First-principles data

When Cu1 In1 S2(11-20) (space group R3m) (7.8 Å thick) is calculated with N12-SX, the E_vac − E_CBM is 3.98 eV. Measurements on Cu1 In1 S2 (chalcopyrite, I-42d) find an electron affinity of 4.04 eV.
We ran HSE06 on Cs1 F1 H2 Na2(010) (space group Immm) (11.5 Å thick) and found that its E_vac − E_CBM is 0.63 eV.
We ran GGA-PBEsol on an ultrathin sheet of Ga5 In1 Se5 Te1 (remark: doubtful) and found that its E_vac − E_CBM is 3.92 eV.
When the (100) surface of Li2SrSnSe4 (space group I-42m) (3.5 Å film) is calculated with PBEsol+D3(BJ), the E_vac − E_CBM is 3.68 eV.
We ran r2SCAN+rVV10 on K1 P1 Zn1(11-20) (space group P63/mmc) (4.0 Å thick) and found that its E_vac − E_CBM is 1.59 eV.
When Cd1 Pb2 S3(001) (space group Cmcm) (8.7 Å thick) is calculated with GGA-PBEsol, the E_vac − E_CBM is 3.66 eV.
We ran r²SCAN on the (001) surface of K2Pd3Te4 (space group Fmmm) (6.7 Å film) and found that its E_vac − E_CBM is 2.86 eV.
When Ba1 Mg1 S2(001) (space group Pnma) (6.9 Å thick) is calculated with GGA-PBEsol, the E_vac − E_CBM is 3.65 eV.
We ran PBE0@PBE on In1 Na1 Se2(11-20) (space group R-3m) (4.0 Å thick) and found that its E_vac − E_CBM is 2.81 eV.
We ran HSEsol on the (11-20) surface of Mg2HgZnS4 (space group P3m1) (4.0 Å film) and found that its E_vac − E_CBM is 3.42 eV.
When the (001) surface of cubic CaZrF6 (space group Fm-3m) (8.5 Å film) is calculated with LDA, the E_vac − E_CBM is 3.02 eV.
When Cl6 Cs1 Mg1 Tl1(11-20) (space group P312) (9.9 Å thick) is calculated with HSE06, the E_vac − E_CBM is 4.74 eV.
We ran r²SCAN on alpha-Li2O(110) (14.6 Å thick) and found that its E_vac − E_CBM is 1.12 eV.
We ran optPBE-vdW on the (11-20) surface of YScCu2O4 (space group P-3m1) (6.7 Å film) and found that its E_vac − E_CBM is 2.41 eV.
We ran HISS on Al1 Ga1 S2 Se1(010) (space group Cm) (7.5 Å thick) and found that its E_vac − E_CBM is 3.61 eV.
We ran r²SCAN on the (110) surface of Hg2STe (space group I-42d) (8.8 Å film) and found that its E_vac − E_CBM is 4.40 eV.
When rhombohedral LaNiO3(11-20) (5.4 Å thick) is calculated with HSEsol (remark: doubtful: this k-mesh is coarse for a metal), the E_vac − E_CBM is 5.64 eV.
We ran HSE12s on Be1 S2 Zn1(010) (space group Pmn21) (14.5 Å thick) and found that its E_vac − E_CBM is 2.76 eV.
We ran HSE06+D3(BJ) on an ultrathin sheet of Hf3 S5 Se5 Zr2 (space group Cm) (layer number N = 1) and found that its E_vac − E_CBM is 4.94 eV.
When F3 In2(010) (space group C2/m) (6.5 Å thick) is calculated with HSE06, the E_vac − E_CBM is 3.64 eV.
When a sheet of MgBi2F12 (space group P-1) (2 layers) is calculated with rVV10, the E_vac − E_CBM is 8.40 eV.
When Ag3 Au1 Se2(10-10) (space group R32) (4.2 Å thick) is calculated with LDA, the E_vac − E_CBM is 4.17 eV.
When Br4 I2 K2 Ti1(001) (space group C2/m) (6.2 Å thick) is calculated with TPSS, the E_vac − E_CBM is 4.68 eV.
We ran HSE06 on a (100)-oriented film of Ge3 O8 Zn2 (film thickness ~10 Å, plane indexed on the ordered lattice, Mg replacing the outermost Zn atoms) and found that its E_vac − E_CBM is 1.98 eV.